NO on Ir(100)
functional: rev-vdW-DF2
minimum bond length from adsorbed-species nitrogen to surface iridium: 1.98 angstrom
N–O bond length in the adsorbate: 1.19 angstrom